CuAl (C2/m), V_Cu center, the 2a Cu site, cell with β = 125°; PBEsol + dilute-defect thermodynamics (remark: not checked against measurements); effective defect formation energy in the stoichiometric compound at low temperature 0.69 eV
H* on Mo(110) with 6.2 pre-adsorbed Br* per nm², 1.12 nm² cell; optB88-vdW//rev-vdW-DF2 (remark: the same calculation in rev-vdW-DF2 missed its lab check on clean surfaces); formation energy relative to H2(g) -0.58 eV; change in adsorption energy relative to the clean surface (positive = weaker binding) 0.09 eV
GaN (space group P6_3mc) doped with 9.2×10²⁰ cm⁻³ of Se replacing 2.08% of the N atoms, periodic array of neutral dopants, at the undoped r2SCAN lattice, no spin-orbit coupling; LAK on r²SCAN geometries (remark: not checked against measurements); number of delocalised electrons contributed per dopant 1
adsorbed AlH2F on Al-terminated RuAl(100); r²SCAN+rVV10//rev-vdW-DF2 (remark: the same calculation in rev-vdW-DF2 missed its lab check); surface binding energy of the adsorbate, Eb (negative if bound) -2.67 eV; formation energy w.r.t. Al(s) + HF(g) + H2(g) -2.99 eV
P21/c HfO2 with 6.25% of the cations replaced by Al and 6.25% by Ta, clamped to the polar phase's (001) plane at +2% biaxial strain, in its own lowest orientation, one quasi-random Hf28Al2Ta2O64 cell; r²SCAN+rVV10; mean atomic charge of Al from Bader analysis 2.60 e; mean atomic charge of Hf from Bader analysis 2.72 e; mean atomic charge of Ta from Bader analysis 3.04 e; mean atomic charge of O from Bader analysis -1.37 e
bare TiN(100), Mo atom (bonded to 6 F, and to N of the surface) of intact adsorbed MoF6, coverage 0.86 per nm²; r²SCAN ΔSCF on r²SCAN+rVV10 geometries (remark: not checked against measurements; less sure for a transition metal in a compound); Mo 3d5/2 chemical shift from molybdenum bonded to 6 F in the free MoF6 molecule, vacuum-referenced by adding the adsorbate-free surface's work function -10.85 eV; Mo 3d5/2 binding-energy shift excluding final-state relaxation, with the pre-adsorption surface work function added (reference: Mo bonded to 6 F in gas-phase MoF6) -6.39 eV; core-hole relaxation component of the molybdenum 3d5/2 binding energy shift relative to Mo bonded to 6 F in an isolated MoF6 molecule, vacuum-aligned by adding the work function of the adsorbate-free slab -4.46 eV
CoSi (P213), interstitial S; PBEsol + defect scattering theory (remark: not checked against measurements; only the initial slope, as a whole at.% may add far less; may not be converged with the cell's size; a host atom left its site as it relaxed); dilute-limit defect resistivity per at.% 1770 μΩ cm per at.%
beta-trisilicon tetranitride, (V_Si–H_i) defect complex, charge -3, Cs symmetry, local vibrational mode: the highest of 2 found about its light atoms, mainly a stretch of N-H; r2SCAN meta-GGA; ω_harm 3265 cm^-1; harmonic LVM frequency ω after D-for-H substitution at the defect 2388 cm^-1; mode wavenumber in the harmonic approximation (one N 1.03 Å from the defect's H labelled as ¹⁵N rather than ¹⁴N) 3258 cm^-1
interstitial H near the a-ZrO2/a-SiO2 interface, 1.3 Å into the amorphous SiO2 from interface 1, bonded to 1 O at charge +1, bonded to 1 Si at charge -1; TASK (remark: one site in one model; the H stays a proton, with its electrons on the stack's own atoms; its depth differs with its charge; the same calculation in HSE06 missed its lab check); U_eff (q = 0) -3.70 eV
surface-bound CHCCH on IrSi (011) in the b < a < c axis setting, Si-terminated; rev-vdW-DF2 (remark: this method missed its lab check); formation energy relative to CH4(g) and H2(g) 4.09 eV
F/α-cristobalite SiO2(101) at a coverage of 4.9 nm⁻², etch step (*O)3SiF + CF2(g) → (*O)2SiF-CF2-*O (CF2 inserting into the Si-O back bond), 1.63 nm² cell; r²SCAN+rVV10; equilibrium length of the product's new Si-C bond 1.90 Å; equilibrium length of the product's new O-C bond 1.37 Å
isolated system of one neutral lithium atom and one neutral titanium atom, lowest electronic state found; scalar-relativistic r²SCAN; E(HOMO) at a distance of 0.7 Å -4.71 eV; E(HOMO) at a distance of 0.8 Å -4.33 eV; E(HOMO) at a distance of 0.9 Å -4.12 eV; E(HOMO) at a distance of 1 Å -4.02 eV; E(HOMO) at a distance of 1.1 Å -3.65 eV; E(HOMO) at a distance of 1.2 Å -3.80 eV
indium gallium zinc oxide (InGaZnO4) (P2/m), Zn_Ga center, Ga and Zn ordered in rows, charge 0, spin 1/2, about Cs symmetry, nucleus: Ga with 5 O at 1.88 to 2.00 Å, 1.94 Å from the atom with the most spin; HSE06 hybrid DFT (remark: the isotropic part lacks core polarization); A_iso(⁶⁹Ga) -68.7 MHz; b(⁶⁹Ga) (axial hf term, A∥ = a + 2b) 1.13 MHz
gaseous InCl(PH3), name: chloro(phosphine)indium; r²SCAN-D4//ωB97X-D3(BJ) (remark: not checked against measurements); ionisation energy (vertical) 8.66 eV; adiabatic ionization energy 8.13 eV; EA (vertical) 0.38 eV; adiabatic electron affinity Eea 0.50 eV; anion vertical electron detachment energy (VEDE) 0.58 eV
reaction of liquid water with Si(GeH3)2(SiH3)-H (a cluster model of SiGe) that breaks the Si-H bond, 3 further explicit waters, in pure water, associative path; ωB97M-V/SMD//B3LYP-D4 (remark: this method missed its lab check); gas-phase electronic energy component of the Gibbs free energy of activation at 25 °C 135.7 kJ/mol; implicit-solvent correction to the activation free energy at 25 °C -30.9 kJ/mol; zero-point energy contribution to the Gibbs free energy of activation at 25 °C -9.9 kJ/mol; thermal enthalpy correction to ΔG‡ (excluding ZPE) at 25 °C -1.6 kJ/mol; entropic contribution (−TΔS‡) to the Gibbs free energy of activation at 25 °C 48.8 kJ/mol
gas-phase reaction TiI3 → TiI2 + I; a collision-limit estimate on r²SCAN-D4//PBE0-D3(BJ) with Lindemann falloff (remark: not checked against measurements); common logarithm of an upper bound to k in s⁻¹ at 300 °C, N2 bath gas at 100 Pa -13.7
missing O atom near the interface of amorphous Al2O3 with amorphous InGaZn4O7, 0.1 Å into the amorphous Al2O3 from interface 1, total charge +1, reaction: H in the O vacancy → the vacancy + H on a nearby anion; HISS + transition-state theory with a kT/h prefactor (remark: one path at one site in one model; not checked against measurements); decadic logarithm of the forward rate constant in 1/s, corrected for zero-point energy, at 125 °C -8.8; decadic logarithm of the forward rate constant in 1/s, corrected for zero-point energy, at 400 °C 0.3; log10(k_reverse [s⁻¹]) at 125 °C, incl. ZPE 1.6; log10(k_reverse [s⁻¹]) at 400 °C, incl. ZPE 6.4
gaseous Se(NH2)(OiPr), name: amido(isopropoxo)selenium; ωB97M-V//ωB97X-D3(BJ); Se 4p weight in the excess-electron MO of the relaxed anion 51 %; O 2p weight in the excess-electron MO of the relaxed anion 23 %; N 2p weight in the excess-electron MO of the relaxed anion 17 %; √⟨r²⟩ of the excess-electron orbital at the anion's equilibrium structure 2.0 Å
gaseous Co(allyl)(CO), name: (allyl)(carbonyl)cobalt; B2GP-PLYP-D3(BJ)//ωB97X-D3(BJ) (remark: not checked against measurements; spin-contaminated); adiabatic electron affinity Eea 0.76 eV
GaN(000-1)-(2×2)-Ga_ad, clean surface, reaction N2H4(g) → N2H3* + H* (dissociative adsorption; N2H3 goes to the Ga adatom and H to the N rest atom) at an adatom and the nearest rest atom (bare Ga and bare N), 1.05 nm² cell; transition-state theory on rev-vdW-DF2//r²SCAN+rVV10 (remark: r2SCAN+rVV10 missed its lab check on barriers); log₁₀ of the first-order rate constant for reaction from the adsorbed state, in s⁻¹, at 700 °C 11.9; log₁₀ of the first-order rate constant for reaction from the adsorbed state, in s⁻¹, at 900 °C 12.1; log₁₀ of the first-order rate constant for reaction from the adsorbed state, in s⁻¹, at 1100 °C 12.2
diamond cubic Si (Fd-3m), Ga on Si's site next to a vacancy of Si, net spin 1 μB at charge 0 and 2 μB at charge -1; DD-r²SCAN (remark: the spin is unsure); configuration coordinate displacement ΔQ for the 0/-1 transition 2.83 amu^½ Å; maximum atomic displacement between charge states 0 and -1 0.21 Å
amorphous indium gallium zinc oxide with an atomic ratio of In:Ga:Zn = 2:1:1, O atom (bonded to 1 In, 1 Ga and 2 Zn at 1.89 to 2.47 Å), defect-free, quenched sample 6; r²SCAN with semicore states (remark: such values missed their lab check; a learned potential made the glass); ¹⁷O quadrupolar coupling constant C_Q 4.59 MHz
O vacancy with 2 added H atoms near the amorphous Al2O3/bixbyite In2O3(001) interface, 4.7 Å into the bixbyite In2O3 from interface 1; TASK (remark: one site in one model; shallow levels aren't counted; the passivant doesn't stay bonded at the defect); lowest-energy charge state when the Fermi level lies at the valence band edge of bixbyite In2O3 4 e; lowest-energy charge state when the Fermi level lies at the conduction band edge of bixbyite In2O3 2 e
bare NiAl(110) surface, reaction Mo(CO)6 → Mo(CO)5* + CO*, 0.92 nm² cell; r²SCAN+rVV10; Bader net atomic charge of the reacting Ni at the saddle point -1.26 e; Bader net atomic charge of the reacting Mo at the saddle point 1.31 e; Bader net atomic charge of the reacting C at the saddle point 0.54 e